{"formula": "orthorhombic SnSSe", "sg": "#46", "xc": "AFQMC", "cohesive energy Ec [eV per atom]": 3.370}
{"formula": "AlNF", "sg": "C2/m", "xc": "AFQMC", "cohesive energy Ec [eV per atom]": 4.173}
{"formula": "trigonal InSbSe3", "sg": "#156", "xc": "AFQMC", "cohesive energy Ec [eV per atom]": 3.108}
{"formula": "monoclinic B5P2AsSb2", "sg": "#5", "xc": "AFQMC", "cohesive energy Ec [eV per atom]": 4.635}
{"formula": "rhombohedral LiNCO", "sg": "#160", "xc": "AFQMC", "cohesive energy Ec [eV per atom]": 5.235}
{"formula": "rhombohedral COTe", "sg": "#160", "xc": "AFQMC", "cohesive energy Ec [eV per atom]": 4.335}
{"formula": "orthorhombic RbCN", "sg": "#59", "xc": "AFQMC", "cohesive energy Ec [eV per atom]": 4.811}
{"formula": "monoclinic InNF", "sg": "#12", "xc": "AFQMC", "cohesive energy Ec [eV per atom]": 3.939}
{"formula": "tetragonal GeS2 (germanium disulphide)", "sg": "#137", "observed": "GeS2 (phase not stated): cohesive energy = 3.63 eV per atom (heats of formation)", "xc": "AFQMC", "cohesive energy Ec [eV per atom]": 3.728}
{"formula": "tetragonal CdLiBN2", "sg": "#119", "xc": "AFQMC", "cohesive energy Ec [eV per atom]": 4.184}
{"formula": "tetragonal CFN", "sg": "#129", "xc": "AFQMC", "cohesive energy Ec [eV per atom]": 4.470}
{"formula": "LiCN", "sg": "Pmmn", "xc": "AFQMC", "cohesive energy Ec [eV per atom]": 5.022}
{"formula": "triclinic Sr2Te3", "sg": "#2", "xc": "AFQMC", "cohesive energy Ec [eV per atom]": 3.578}
{"formula": "monoclinic AlGaBAs3", "sg": "#8", "xc": "AFQMC", "cohesive energy Ec [eV per atom]": 3.849}
{"formula": "rhombohedral C3H12AlN", "sg": "#160", "xc": "AFQMC", "cohesive energy Ec [eV per atom]": 3.631}
{"formula": "rhombohedral CTe2 (carbon ditelluride)", "sg": "#166", "xc": "AFQMC", "cohesive energy Ec [eV per atom]": 2.920}
{"formula": "monoclinic GeH2Cl2", "sg": "#12", "xc": "AFQMC", "cohesive energy Ec [eV per atom]": 2.763}
{"formula": "CsCl-type baria", "sg": "#221", "observed": "BaO (Fm-3m): cohesive energy = 5.09 eV per atom", "xc": "AFQMC", "cohesive energy Ec [eV per atom]": 4.823}
{"formula": "ZnAl2SnN4", "sg": "Pm", "xc": "AFQMC", "cohesive energy Ec [eV per atom]": 4.724}
{"formula": "rhombohedral SiP (silicon monophosphide)", "sg": "#160", "xc": "AFQMC", "cohesive energy Ec [eV per atom]": 4.316}
{"formula": "trigonal ordered CdSe0.5Te0.5", "sg": "#156", "xc": "AFQMC", "cohesive energy Ec [eV per atom]": 2.432}
{"formula": "tetragonal CClN", "sg": "#107", "xc": "AFQMC", "cohesive energy Ec [eV per atom]": 4.218}
{"formula": "RbNCO", "sg": "R3m", "xc": "AFQMC", "cohesive energy Ec [eV per atom]": 5.008}
{"formula": "rhombohedral LiGeP", "sg": "#160", "xc": "AFQMC", "cohesive energy Ec [eV per atom]": 3.397}